1. hydroxylated hexagonal La2O3(0001), with 10.0 OH per nm², S atom (in SH; bonded to H, and to La of the surface; accepting 5 H bonds from O) of reacted H2S (split into SH (on La) and H (on O)), coverage 0.83 per nm²: HSE06 ΔSCF on r2SCAN+rVV10 geometries (remark: its lab check passed, but had no case like this; one of several forms of this termination; the surface is metastable, as it has a lower form; other products may be lower; a little less sure, as it converged slowly) S 2p3/2 binding energy (referenced to the vacuum level of the adsorbate-free surface, calibrated to one measured line) 164.75 eV